{"formula": "PbLaNaSeTe2", "sg": "Cmcm", "xc": "DSH+SOC", "theoretical band gap [eV]": 1.3}
{"formula": "CrCo₃Ni", "sg": "Cm", "xc": "mBEEF", "theoretical band gap [eV]": 0.0}